{"formula": "Al2B3N4Sb", "sg": "No. 8", "case": "P = 4.5 GPa", "xc": "rev-vdW-DF2", "D(E) averaged from about 0.2 eV below to about 0.2 eV above EF [states/eV per atom]": 0.111}
{"formula": "Zr5Al2C3", "sg": "R-3m", "case": "+3% uniaxial strain along [11-20], other dimensions held", "xc": "optB88-vdW", "D(E) averaged from about 0.2 eV below to about 0.2 eV above EF [states/eV per atom]": 0.300}
{"formula": "ordered Cu3Al0.5Ga0.5", "sg": "No. 25", "xc": "LDA", "D(E) averaged from about 0.2 eV below to about 0.2 eV above EF [states/eV per atom]": 0.314}
{"formula": "ReFe3N", "sg": "No. 221", "xc": "LDA", "D(E) averaged from about 0.2 eV below to about 0.2 eV above EF [states/eV per atom]": 1.574, "spin polarisation in the vicinity of the Fermi level [%]": 42.59, "largest atomic spin magnetic moment [μ_B]": 0.947}
{"formula": "GaB3P4", "sg": "Imm2", "case": "at 3 GPa", "xc": "rev-vdW-DF2", "D(E) averaged from about 0.2 eV below to about 0.2 eV above EF [states/eV per atom]": 0.080}
{"formula": "HfZrN2", "sg": "P4/mmm", "case": "+1.6% biaxial strain in the (001) plane, other dimensions held", "xc": "WC", "D(E) averaged from about 0.2 eV below to about 0.2 eV above EF [states/eV per atom]": 0.319, "mean carrier speed at the Fermi energy [10⁵ m/s]": 9.868}
{"formula": "Hf4Mo2BN", "sg": "P-3m1", "xc": "revTPSS", "D(E) averaged from about 0.2 eV below to about 0.2 eV above EF [states/eV per atom]": 0.928}
{"formula": "Ga2InN2As", "sg": "No. 156", "case": "P = 6 GPa", "xc": "PBEsol", "D(E) averaged from about 0.2 eV below to about 0.2 eV above EF [states/eV per atom]": 0.175}